Calculated properties

GaZn₂Sr₃ [P-3m1, no. 164] by AM05 => density of states N(E) averaged over approximately EF ± 0.4 eV 0.605 states/eV per atom
Ba2AuCu3As4 [P-4m2], neutral As vacancy (site 2 of 3), 40-atom cell by r2SCAN+SOC => density of states N(E) averaged over approximately EF ± 0.4 eV 0.365 states/eV per atom